Computed values

We ran r²SCAN+rVV10 on Cu4Ga3AlTe8 (P-4) and found that its shear modulus G is 28 GPa and its modulus of elasticity is 72 GPa.
When AlAmN2 (Fdd2) is calculated with DFT (r2SCAN), the shear modulus G is 47 GPa and the modulus of elasticity is 126 GPa.
We ran DFT (PBEsol) on BaAu2O2 (I41/amd) and found that its shear modulus G is 15 GPa and its modulus of elasticity is 43 GPa.
We ran DFT (PBEsol) on AlSF (P42/mmc) and found that its shear modulus G is 74 GPa and its modulus of elasticity is 183 GPa.
We ran r²SCAN+U on CaV3O7 (Pnma) and found that its shear modulus G is 39 GPa and its modulus of elasticity is 96 GPa.
When Nd24C2O35 (P-1) is calculated with DFT (r2SCAN), the shear modulus G is 44 GPa and the modulus of elasticity is 119 GPa.
When BaLa2SbTe2 (P-3m1) is calculated with r²SCAN+rVV10, the shear modulus G is 27 GPa and the modulus of elasticity is 69 GPa.
When RhPd2As6 (Pbca) is calculated with DFT (r2SCAN), the shear modulus G is 50 GPa and the modulus of elasticity is 133 GPa.
When AcRhSi3 (C2/m) is calculated with DFT (r2SCAN), the shear modulus G is 54 GPa and the modulus of elasticity is 140 GPa.
When TcAlGe (Cmcm) is calculated with DFT (r2SCAN), the shear modulus G is 146 GPa and the modulus of elasticity is 347 GPa.
When BC18OF15 (P-1) is calculated with r²SCAN+rVV10, the shear modulus G is 5 GPa and the modulus of elasticity is 12 GPa.
When Ca2FeGaO6 (P2_1/c) is calculated with r²SCAN+U, the shear modulus G is 90 GPa and the modulus of elasticity is 228 GPa.
When Gd8Si4O19 (P1) is calculated with DFT (r2SCAN), the shear modulus G is 56 GPa and the modulus of elasticity is 145 GPa.
We ran r²SCAN+D4 on GaTa52Se27 (P1) and found that its shear modulus G is 30 GPa and its modulus of elasticity is 78 GPa.
When ScGe2 (Cmcm) is calculated with DFT (PBEsol), the shear modulus G is 64 GPa and the modulus of elasticity is 155 GPa.
When Pd5Au2Hg2Sb (Cmmm) is calculated with DFT (r2SCAN), the shear modulus G is 18 GPa and the modulus of elasticity is 51 GPa.